DFT results

[r2SCAN] low-density amorphous InGaZnO4 (5.53 g/cm³), Zn atom (with a share of the trapped electrons; neighbours O at 2.03, 2.05 and 2.09 Å; nearest metal In at 2.57 Å; 2.01 Å from the defect) at an O vacancy holding one H (charge -1; as H on metal; the missing O was bonded to 3 In and 1 Zn; nearest metals In at 1.7 Å, Zn at 2.0 Å, In at 2.5 Å, In at 2.7 Å and In at 2.8 Å) (remark: a learned potential made the glass; it may ionize in a larger cell; metals trap two of the electrons, and in HSE06 such forms are almost never as stable as charge +1): Δn_s in the atomic sphere relative to the same atom without the defect = 0.08